Calculated properties

[r2SCAN] ilmenite-type TiZnO3 (R-3, No. 148), Ag replacing Ti (Ag_Ti), 1-in-8 replacement: ΔE_sub = 11.55 eV
[HSE06] TiMo2NbC4 (P-1): N(E) within ~0.4 eV of EF = 0.215 states/eV per atom